Simulation summary

CoCu [P3m1], biaxially strained by +0.75% in the (0001) plane
functional: PBE
density of states within about 0.2 eV of the Fermi level: 0.705 states/eV per atom
spin polarisation near the Fermi level: -53.51 %
largest spin moment on one atom: 1.654 μB
energy relative to the unstrained cell: 1.410 meV/atom
mean in-plane stress, positive in tension: 2.703 GPa